DFT results

Cs₅AuBr₄ (#139) by r²SCAN+D3(BJ)-ATM -> hole conductivity effective mass (directional harmonic mean) 0.956 m₀